{"compound": "Y3Rh2Si3 (yttrium rhodium silicide)", "space_group": "No. 63", "system": "(010) slab, terminated by 2 Y over 2 Si", "method": "r²SCAN", "tensile surface stress averaged over directions [N/m]": 1.8}
{"compound": "Mg3Rh4Sb (magnesium rhodium antimonide)", "space_group": "No. 166", "system": "(10-11) slab, terminated by a half layer of Mg over Rh, Mg, Rh and Sb", "method": "r²SCAN", "tensile surface stress averaged over directions [N/m]": 1.3}
{"compound": "RbCON4H", "space_group": "P-1", "system": "(001) surface, ending in 2 N over RbN", "method": "r²SCAN", "tensile surface stress averaged over directions [N/m]": 0.1}
{"compound": "Sc2AsS", "space_group": "No. 166", "system": "(0001) slab, terminated by a half layer of S over Sc", "method": "r²SCAN", "tensile surface stress averaged over directions [N/m]": -0.3}